wurtzite AlN [P6_3mc, #186], Y_Al–Zr_Al complex, charge -1, spin 1, about Cs symmetry, nucleus: Al with 4 N at 1.83 to 1.90 Å, 3.2 Å from the atom with the most spin, mean of 2 alike | r2SCAN on HSE06 geometries (remark: sensitive to the k-mesh; the isotropic part lacks core polarization) | ²⁷Al isotropic hyperfine coupling constant 14.7 MHz | ²⁷Al dipolar hyperfine coupling b (A∥ = a_iso + 2b) 0.88 MHz
corundum (Al2O3), C_O–Y_Al complex, charge +1, spin 1/2, about C1 symmetry, nucleus: Al with 5 O at 1.84 to 1.99 Å and 1 C at 1.98 Å, 1.98 Å from the atom with the most spin | DD-PBE0 on HSE06 geometries (remark: a lower, rearranged state exists; the isotropic part lacks core polarization) | ²⁷Al isotropic hyperfine coupling constant -35.2 MHz | ²⁷Al dipolar hyperfine coupling b (A∥ = a_iso + 2b) 0.68 MHz